Simulation summary

The reaction O-H* + SiMe2(NMe2)2 → O-SiMe2(NMe2)* + HNMe2 (first ligand exchange) on hydroxylated m-HfO2(-111), OH_t = 2.3 nm⁻² and OH_br = 2.3 nm⁻² (t = terminal, br = bridging) (cell cross-section 1.31 nm² parallel to the surface) was studied in r²SCAN+rVV10, where its difference in zero-point energy between the transition state and the adsorbed state equals 0.05 eV, its change in the transition-state energy on including ZPE, versus separated reactants equals 0.05 eV and its ZPE(adsorbed state before reaction) − ZPE(separated reactants) equals 0.00 eV.
The etch step (*Si)SiCl3 + HF(g) → *SiH + SiCl3F(g) (HF breaking the last Si-Si back bond) on Si(111) with one H on each top Si atom (simulation cell with a 1.15 nm² cross-section parallel to the surface) was studied in r²SCAN+rVV10, where its ZPVE correction to the activation barrier from the adsorbed state equals -0.13 eV, its difference in zero-point vibrational energy between the transition state and the separated reactants equals -0.09 eV, its ZPE correction to E_ads before reaction equals 0.05 eV and its ZPE correction to the reaction energy (separated reactants → separated products) equals 0.01 eV.
Within r²SCAN+rVV10, the reaction Sb (second layer) + Ge (top layer) → Sb (top layer) + Ge (second layer) (direct exchange between the top two layers; the two bonded atoms swap places directly, with no adatom or vacancy to help) on clean Ge(001)-2×1 (2.56 nm² cell) (remark: a bare dimer is flat rather than buckled in some state; the reference surface relaxed to a lower form) is found to have a zero-point correction to the activation barrier of -0.02 eV and a zero-point correction to ΔE_rxn of 0.01 eV.
The reaction GeH4(g) + H* → GeH3* + H2(g) (exchange with a surface group; the molecule's Ge atom gives one of its own H atoms to the leaving group, and takes the surface's) at a surface Ge atom on hydrogen-terminated Ge(001)-2×1 surface (cell cross-section 2.56 nm² parallel to the surface) was studied in r²SCAN+rVV10, where its difference in zero-point energy between the transition state and the adsorbed state equals -0.12 eV, its change in the transition-state energy on including ZPE, versus separated reactants equals -0.09 eV, its ZPE(adsorbed state before reaction) − ZPE(separated reactants) equals 0.03 eV and its ZPE correction to the reaction energy, separated reactants → separated products equals -0.10 eV.
Within r²SCAN+rVV10, the reaction N2H4(g) + H* → N2H3* + H2(g) (exchange with a surface group; the molecule's H atom bonds to the surface group's H atom, and the rest of the molecule stays on the surface) at a surface Ga atom on otherwise uncovered (10-10) surface of GaN (cell cross-section 1.32 nm² parallel to the surface) is found to have a difference in zero-point energy between the transition state and the adsorbed state of -0.18 eV, a change in the transition-state energy on including ZPE, versus separated reactants of -0.10 eV, a ZPE(adsorbed state before reaction) − ZPE(separated reactants) of 0.08 eV and a ZPE correction to the reaction energy, separated reactants → separated products of -0.15 eV.
Within r²SCAN+rVV10, the reaction SiH2Cl* → SiH2* + Cl* (decomposition of an adsorbed fragment; the group's Cl moves to a surface Si atom that is three or more bonds from its site, and its Si atom bonds to a surface Si atom that is two bonds from its site) at the two atoms of one dimer (Si-SiH2Cl and Si-Cl) on otherwise clean Si(001) 2×1 surface with one Ge atom in the nearest equivalent outermost-layer site not bonded to the site (cell cross-section 2.36 nm² parallel to the surface) is found to have a zero-point correction to the activation barrier of -0.02 eV.
The etch step (*AsF)(*F)GaF2 → the surface without it + GaF3(g) (GaF3 leaving; once the site has reacted with 3 F2) on pristine GaAs(110) surface (simulation cell with a 1.35 nm² cross-section parallel to the surface) was studied in r²SCAN+rVV10 (remark: the saddle covers only part of the step), where its zero-point correction to the activation barrier equals -0.01 eV.
The etch step (*O)SiCl3 + HF(g) → *OH + SiCl3F(g) (HF breaking the last Si-O back bond; once the site has reacted with 1 HCl) on hydroxylated α-quartz SiO2(0001) (9.7 geminal silanols/nm²) (computational cell spanning 1.44 nm² in the surface plane) was studied in r²SCAN+rVV10, where its change in zero-point energy from the adsorbed reactant to the transition state equals -0.09 eV, its transition-state ZPVE relative to that of the separated reactants equals -0.01 eV, its ΔE_ZPE of adsorption into the pre-reaction state equals 0.08 eV and its ZPE correction to the reaction energy (separated reactants → separated products) equals 0.08 eV.
The reaction N2(g) → N2* (addition to dangling bonds; one N atom bonds to each site) at an atom of a step's edge and a top atom bonded to it (bare C and bare Si) on 4H-SiC(0001) with single-bilayer steps and hydrogen passivation everywhere but the reaction site (cell cross-section 2.62 nm² parallel to the surface) was studied in r²SCAN+rVV10, where its difference in zero-point energy between the transition state and the adsorbed state equals 0.03 eV, its change in the transition-state energy on including ZPE, versus separated reactants equals 0.06 eV, its ZPE(adsorbed state before reaction) − ZPE(separated reactants) equals 0.04 eV and its change in zero-point energy from the separated reactants to the product equals 0.09 eV.
Within r²SCAN+rVV10, the etch step *IrF3 + *F → IrF4(g) (the Ir is an adatom, and takes F from the terrace) on Ir(111) with 1.0 F per nm² on its terrace (1.02 nm² cell) (remark: a structure isn't fully relaxed) is found to have a zero-point correction to the activation barrier of -0.02 eV.
The etch step CHF3(g) → CF2 (near the surface, with no covalent bond to it) + F (on 1 Al) + H (on 1 O) (CHF3 breaking its C-F bond) on clean α-Al2O3(0001) (simulation cell with a 1.37 nm² cross-section parallel to the surface) was studied in r²SCAN+rVV10, where its ZPVE correction to the activation barrier from the adsorbed state equals -0.17 eV, its difference in zero-point vibrational energy between the transition state and the separated reactants equals -0.14 eV, its ZPE correction to E_ads before reaction equals 0.03 eV and its ΔE_ZPE for the reaction, from isolated reactants to product equals -0.08 eV.
The ligand transfer F* + BCl3 → Cl* + BFCl2, which hands Cl to the added Al atom (originally bonded to 5 F) on α-AlF3(01-12) plus one AlF3 unit (simulation cell with a 1.92 nm² cross-section parallel to the surface) was studied in r²SCAN+rVV10, where its ZPVE correction to the activation barrier from the adsorbed state equals -0.02 eV, its difference in zero-point vibrational energy between the transition state and the separated reactants equals 0.01 eV, its ZPE correction to E_ads before reaction equals 0.03 eV and its ZPE correction to the reaction energy (separated reactants → separated products) equals 0.01 eV.
The etch step (*N)3Si(NH2) + H2O(g) → (*N)2Si(NH2)(OH) + *NH (H2O breaking the Si-N back bond) on amorphous Si3N4 functionalized with NH2 (4.3/nm²) and NH (4.3/nm²) (surface Si with pre-reaction bonds to N of 1.73, 1.73, 1.79 and 1.79 Å, of which the 1.79 Å one breaks, lateral cell area 1.16 nm²) was studied in r²SCAN+rVV10 (remark: one patch of a glass that a learned potential made; one site of one small amorphous model; the surface is metastable, as it has a lower form), where its change in zero-point energy from the adsorbed reactant to the transition state equals -0.09 eV, its transition-state ZPVE relative to that of the separated reactants equals 0.03 eV and its ΔE_ZPE of adsorption into the pre-reaction state equals 0.12 eV.
The reaction CH3* + H* → CH4(g) (recombinative desorption) at two neighbouring top atoms (Ga-CH3 and Ga-H) on otherwise H-covered GaN(0001), with one Mg atom in the nearest like top site that isn't bonded to the site (H on three top atoms in four, 1.05 nm² cell) was studied in r²SCAN+rVV10 (remark: other bonds change too; the surface rearranged as it relaxed), where its zero-point correction to the activation barrier equals -0.14 eV and its change in the reaction energy on including ZPE, with the products fully separated equals 0.04 eV.
Within r²SCAN+rVV10, the ligand transfer F* + BCl3 → Cl* + BFCl2, which hands Cl to a top Al atom (originally bonded to 4 F and 2 O) on amorphous AlOF (a-AlOF) (simulation cell with a 1.39 nm² cross-section parallel to the surface) (remark: one site of one small amorphous model; the starting site has a lower form) is found to have a ZPVE correction to the activation barrier from the adsorbed state of -0.04 eV, a difference in zero-point vibrational energy between the transition state and the separated reactants of -0.01 eV, a ZPE correction to E_ads before reaction of 0.03 eV and a ZPE correction to the reaction energy (separated reactants → separated products) of 0.01 eV.
The etch step *TiCl + *Cl → TiCl2(g) (the Ti is an adatom, and takes Cl from the terrace) on Ti(0001) with a terrace Cl coverage of 3.4 nm⁻² (simulation cell with a 1.19 nm² cross-section parallel to the surface) was studied in r²SCAN+rVV10 (remark: r2SCAN+rVV10's magnetism here may be an artefact), where its zero-point correction to the activation barrier equals -0.01 eV.